{"formula": "BiAs₃Se₃Te₃", "case": "free-standing 2D crystal", "xc": "rSCAN", "remark": "doubtful", "conduction band minimum below the vacuum level [eV]": 4.75}
{"formula": "InGa₂AlP₄", "sg": "Pm", "xc": "GW (G₀W₀@PBE)", "theoretical E_gap [eV]": 1.84}
{"formula": "Li2TaSbO6", "sg": "R3", "xc": "LDA", "remark": "doubtful: it includes the strain energy of another functional's geometry", "E_form [eV/atom]": -2.51}
{"formula": "WMo2", "sg": "Fmmm", "xc": "PBEsol", "lowest optical phonon frequency at Γ (imaginary shown as negative) [1/cm]": 131.9}